Simulation summary

PET-MAD-S 1.6 (machine-learned potential) predicts that GeSc2S2Te2 (I-4m2) has a formation enthalpy of -1.18 eV atom⁻¹.
MACE-MPA-0 (machine-learned potential) gives Ag2Li2Cl3Br (Pmm2) a formation enthalpy of -1.15 eV atom⁻¹.